Simulation summary

We ran rev-vdW-DF2 on the reaction CF3C(O)O* → CF3CO* + O* on Ir(111) (remark: this method missed its lab check) and found that its E_TS − E_IS, with the adsorbed reactant as initial state is 1.22 eV. When the reaction CH3N(CH2)CH3* → CH3N(CH2)CH2* + H* on Al/Sc-terminated Al3Sc(111) is calculated with rev-vdW-DF2 (remark: this method missed its lab check), the E_TS − E_IS, with the adsorbed reactant as initial state is 1.24 eV. We ran RPBE//rev-vdW-DF2 on dissociation of adsorbed CH2CH into adsorbed C2H2 and an adsorbed H atom on Si-terminated IrSi(011) (axes b < a < c) and found that its E_TS − E_IS, with the adsorbed reactant as initial state is 1.17 eV. When CH3O(ads) → CH3(ads) + O(ads) on hexagonal MoSi2(10-11) (Si termination) is calculated with r²SCAN+rVV10//rev-vdW-DF2 (remark: the same calculation in rev-vdW-DF2 missed its lab check), the E_TS − E_IS, with the adsorbed reactant as initial state is 1.84 eV. We ran r²SCAN+rVV10//rev-vdW-DF2 on the reaction Ni(tmeda)Cl2* → Ni(CH3N(CH3)CH2CHN(CH3)CH3)Cl2* + H* on Ni-terminated δ-Ni2Si(100) (axes b < a < c) (tmeda: tetramethylethylenediamine) (remark: the same calculation in rev-vdW-DF2 missed its lab check; may be bound too weakly, as this method favours another spin) and found that its E_TS − E_IS, with the adsorbed reactant as initial state is 0.90 eV and its apparent activation barrier, referenced to the gas-phase reactant is -1.42 eV. We ran rev-vdW-DF2 on the reaction CH3CCH* → CH3CC* + H* on Si-terminated CoSi2(111) (remark: this method missed its lab check; a much lower path may exist) and found that its E_TS − E_IS, with the adsorbed reactant as initial state is 1.67 eV and its apparent activation barrier, referenced to the gas-phase reactant is -0.69 eV. We ran RPBE//rev-vdW-DF2 on the transfer of one N(CH3)2 ligand from adsorbed Al(N(CH3)2)2(Me-amd) to the Al/Co-terminated CoAl(110) surface to leave adsorbed Al(N(CH3)2)(Me-amd) (Me-amd: N,N'-dimethylacetamidinate) (remark: the program warned about an electronic state; a lower path, on which other bonds change too, may exist; the reactant is unbound in this method, so this means little) and found that its E_TS − E_IS, with the adsorbed reactant as initial state is 0.76 eV. When the reaction SiH3OH* → SiH2OH* + H* on Mo(111) is calculated with optB88-vdW//rev-vdW-DF2 (remark: the same calculation in rev-vdW-DF2 missed its lab check; it probably has a faster way to split), the E_TS − E_IS, with the adsorbed reactant as initial state is 0.01 eV and the apparent activation barrier, referenced to the gas-phase reactant is -1.74 eV.